compound; symmetry; system; functional; result
Ti2Ge; I4/mcm; -; r2SCAN; "a 6.178 Å; lattice parameter c 5.076 Å; crystal density 5.772 g/cm3; mean nearest-neighbor separation 2.616 Å; shortest interatomic distance 2.538 Å"
Sc5Si2Sb; Fmmm; neutral Sb vacancy defect, 32-atom cell; LDA; electronic density of states near the Fermi level (within about 0.4 eV) 1.276 states/eV per atom
In8PAs7; Cm; -; HSE06; "calculated largest gap near EF 0.529 eV; calculated E_LUMO − E_HOMO 0.529 eV"
Ag3AuHg4S4; P-1; -; r2SCAN; calculated band gap Eg 1.08 eV